DFT results

Q: What does r2SCAN-D4/SMD//B3LYP-D4 with 12 explicit outer waters give for the aqueous equilibrium [B(C2H4NO2)(OH)2] + C2H5NO2 ⇌ [B(C2H4NO2)(C2H5NO2)(OH)2] (ligand, in any protonation state: glycinate) (remark: not checked against measurements, and ωB97M-V/SMD's mean absolute error on binding constants is 2.5 log units)?
A: The log K at 25 °C is -2.1.

Task: estimate the ωB97M-V/SMD//B3LYP-D4 with no outer waters result for the aqueous equilibrium [TiO(C3H2O4)(OH)2]²⁻ + C3H4O4 ⇌ [Ti(C3H2O4)2(OH)2]²⁻ + H2O (ligand, in any protonation state: malonate) (remark: not checked against measurements, and ωB97M-V/SMD's mean absolute error on binding constants is 9.3 log units).
Answer: log K at 25 °C 13.2 and standard molar Gibbs energy of reaction at 25 °C -75.4 kJ mol⁻¹